Calculations on the homogeneous gas reaction RuF5 + SiH3 → RuF4 + SiH3F (abstraction route) with ωB97X-D3(BJ) yield a reaction entropy at 298 K and 1 bar of 3.9 J/(mol K) and a zero-point contribution to the reaction enthalpy of 8.3 kJ/mol. With vdW-DF2, we obtain for SiH4 adsorbed on the clean Ni(100) surface (coverage 1.04 per nm², reacted: split into SiH (on Ni) and 3 × H (on Ni), 3 Si-H bonds opened) (remark: the same calculation in r2SCAN+rVV10 missed its lab check) a reactive adsorption energy from the gas (negative if exothermic) of -1.61 eV.